Computed values

[HSE06 ΔSCF on r²SCAN+rVV10 geometries] dried amorphous SiO2, with strained, exposed Si and 1.4 free OH per nm², C atom (in C4H12NSi; bonded to 2 H, N and C; one of 2 alike) of reacted SiH2(NEt2)2 (split into C4H12NSi (on O) and C4H10N (on Si)), coverage 0.69 per nm² (remark: its lab check passed, but had no case like this; one small patch, and a learned potential made the glass; the surface is metastable, as it has a lower form; other products may be lower): carbon 1s ionisation energy referred to the adsorbate-free surface's vacuum level after calibration against a single measured line = 291.43 eV
[PBEsol ΔSCF on r²SCAN+rVV10 geometries] hydroxylated (-111) surface of monoclinic HfO2 with 2.3 terminal and 2.3 bridging OH groups per nm², C atom (bonded to 2 H, C and P) of intact adsorbed BuPO3H2, areal coverage of 0.76 per square nanometer (remark: its lab check passed, but had no case like this; at best metastable, as a reacted form is lower): carbon 1s ionisation energy referred to the adsorbate-free surface's vacuum level after calibration against a single measured line = 290.22 eV
[r²SCAN ΔSCF on r²SCAN+rVV10 geometries] uncovered (110) face of molybdenum, C atom (in C6H6N; bonded to H and 2 C, and to Mo of the surface; C-C 1.43 to 1.45 Å, C-surface Mo 2.39 Å) of the adsorbed product of the step aniline → NHPh* + H* (aniline dissociates at a bond to H), areal coverage of 0.89 per square nanometer (remark: its lab check passed, but had no case like this; the product may have lower forms): C 1s core-level binding energy (CLBE, Fermi-level reference, aligned to one measured peak) = 284.51 eV
[PBEsol ΔSCF on r²SCAN+rVV10 geometries] (2×1)-reconstructed Si(100) surface with each dimer atom capped by one Cl, C atom (in CH3; bonded to 3 H, and to Si of the surface) of reacted InMe3 (split into C2H6ClIn (with Cl from the slab, with no bond to the surface) and CH3 (on Si)), areal coverage of 0.85 per square nanometer (remark: its lab check passed, but had no case like this; other products may be lower): carbon 1s ionisation energy referred to the adsorbate-free surface's vacuum level after calibration against a single measured line = 289.36 eV
[PBEsol ΔSCF on r²SCAN+rVV10 geometries] Ru(0001), with a quarter layer of O in hcp hollows (2×2), C atom (bonded to 3 H and C; 2.4 Å above the adsorbate-free surface's top heavy atom) of intact adsorbed Si(OEt)4, coverage 0.99 per nm² (remark: its lab check passed, but had no case like this; the hole is probably overscreened in this small cell): C 1s core-level binding energy (CLBE, Fermi-level reference, aligned to one measured peak) = 284.72 eV
[r²SCAN ΔSCF on r²SCAN+rVV10 geometries] Ir(111), with a quarter layer of O in fcc hollows (2×2), C atom (bonded to H, 2 C and Zr; one of 5 alike) of intact adsorbed ZrCp(NMe2)3, coverage 0.98 per nm² (remark: its lab check passed, but had no case like this): C 1s core-level binding energy (CLBE, Fermi-level reference, aligned to one measured peak) = 284.42 eV
[r²SCAN ΔSCF on r²SCAN+rVV10 geometries] pristine (0001) facet of α-phase Al2O3, C atom (bonded to 2 F and C, and to O of the surface) of intact adsorbed hexafluorobutadiene, areal coverage of 0.73 per square nanometer (remark: its lab check passed, but had no case like this): carbon 1s ionisation energy referred to the adsorbate-free surface's vacuum level after calibration against a single measured line = 296.72 eV
[HSE06 ΔSCF on r²SCAN+rVV10 geometries] OH-terminated amorphous InGaZnO4 (6.9 OH nm⁻²), C atom (bonded to 2 H, C and Al; one of 3 alike) of intact adsorbed AlEt3, areal coverage of 0.86 per square nanometer (remark: its lab check passed, but had no case like this; one small patch, and a learned potential made the glass; the surface is metastable, as it has a lower form; at best metastable, as a reacted form is lower): carbon 1s ionisation energy referred to the adsorbate-free surface's vacuum level after calibration against a single measured line = 287.91 eV